First-principles data

When a (10-10)-oriented surface of AlInO$_{3}$ (#194) is calculated with r²SCAN+rVV10, the ionization potential is 5.78 eV. When GST124 (GeSb$_{2}$Te$_{4}$) (#160) is calculated with r²SCAN+rVV10, the net moment is 0.00 μB per atom. We ran r2SCAN on HoFeC2 (Amm2) and found that its volume is 12.1 Å³ per atom. When HgRb$_{2}$SnTe$_{4}$ (#121) is calculated with strained cells' levels (r²SCAN, without spin-orbit coupling), the holes' deformation potential is 0.8 eV.